DFT results

With r2SCAN, we obtain for Te on Sb's site at the coherent twin boundary on (111) in GaSb in F-43m (a rotation twin, charge +1) a Q<sub>Bader</sub>(Te), site nearest the fault plane of -0.56 e, a nearest-neighbour distance of Te at the site closest to the fault plane of 2.763 Å, a Bader charge of Te far from the fault of -0.55 e and a Te nearest-neighbour distance far from the fault plane of 2.762 Å. With r2SCAN, we obtain for Te substituting for N at an intrinsic stacking fault (ISF) on (111) in cubic GaN (gallium nitride) in F-43m (in the q = +1 charge state) a Q<sub>Bader</sub>(Te), site nearest the fault plane of -0.67 e, a nearest-neighbour distance of Te at the site closest to the fault plane of 2.425 Å, a Bader charge of Te far from the fault of -0.65 e and a Te nearest-neighbour distance far from the fault plane of 2.418 Å. Calculations on Te_P at the (111) CTB in cubic GaP (gallium phosphide) in F-43m (twinned by rotation, not reflection, net charge +1) with r²SCAN (VASP) yield a Q<sub>Bader</sub>(Te), site nearest the fault plane of -0.5 e, a minimum Te–Ga separation for the site nearest the fault plane of 2.646 Å, a distance of the Te atom from its nominal position when occupying the site nearest the fault plane of 0.00 Å, a Bader charge of Te far from the fault of -0.5 e, a distance from Te to its nearest Ga neighbor in the bulk-like region far from the fault of 2.644 Å and an off-center displacement of Te far from the fault of 0.00 Å. Calculations on tellurium at a substitutional germanium site at the extrinsic stacking fault on the (111) plane in cubic Ge (germanium) in Fd-3m (in the q = 0 charge state) with r²SCAN (VASP) yield a Q<sub>Bader</sub>(Te), site nearest the fault plane of -0.2 e, a minimum Te–Ge separation for the site nearest the fault plane of 2.677 Å, a distance of the Te atom from its nominal position when occupying the site nearest the fault plane of 0.20 Å, a Bader charge of Te far from the fault of -0.2 e, a distance from Te to its nearest Ge neighbor in the bulk-like region far from the fault of 2.749 Å and an off-center displacement of Te far from the fault of 0.01 Å.